Computed values

r²SCAN predicts that Ge on Ru's site in amorphous Ru46W28N26 (mean over sites) (remark: not checked against measurements; a learned potential made the glass; only 2 sites gave a value) has a substitution energy (against bulk Ge and bulk Ru) of -0.06 eV.